Calculated properties

r²SCAN+D4 gives monoclinic Fr₂Cs₃HBr₄ in Cm a volume of 47 Å³/atom.
r²SCAN+SOC gives trigonal SrWF₆ in P312 a volume of 17 Å³/atom.
hybrid DFT (HSE06) predicts that monoclinic NbVAu₂Al₂ in C2/m has a volume of 16 Å³/atom.
DFT (r2SCAN) gives orthorhombic Sc₂AlP in Cmcm a volume of 20 Å³/atom.